Computed values

At the mBEEF level, F6SrZr [Fm-3m] shows a V/N of 21.9 Å3/atom.
At the rVV10 level, GeMgS2 [P63mc] shows a V/N of 23.4 Å3/atom.
According to DFT-r2SCAN, MoNi2Ru [C2/m] has a V/N of 12.4 Å3/atom.
According to GFN1-xTB (tight binding), BGa3P4 [P-4m2] has a V/N of 19.8 Å3/atom.
According to DFT-r2SCAN, AlBaGa2Zn [I-4m2] (+2% uniaxial strain along [001]) has a V/N of 22.3 Å3/atom.
According to SevenNet-l3i5 (machine-learned potential), Ag2BaY [P4/mmm] has a V/N of 29.6 Å3/atom.
According to HSEsol+SOC, AgPd [P3m1] has a V/N of 15.5 Å3/atom.
At the DFT-r2SCAN level, ordered HfPtZn0.5Hg0.5 [C2/m] (-0.8% biaxial strain in the (001) plane) shows a V/N of 17.7 Å3/atom.
At the TM level, A15 GeMo3 shows a V/N of 15.0 Å3/atom.
At the DFT-PBEsol level, ordered Ba0.25Sr0.75O [P63/mmc] shows a V/N of 17.5 Å3/atom.
According to WC, O4SbSc [Cmmm] (-1% biaxial strain in the (010) plane) has a V/N of 11.6 Å3/atom.
According to GAM, Cu4HfMgZn2 [P4/mmm] has a V/N of 15.1 Å3/atom.